Computed values

LaPd2ZnAl in P4/nmm | r²SCAN | hyperbolic bandwidth 0.00 eV | average interband ε₂ between 800 and 2500 nm 39
Ge2SbSe3 in P21/m | r2SCAN+rVV10 | hyperbolic bandwidth 0.26 eV | average interband ε₂ between 800 and 2500 nm 8.1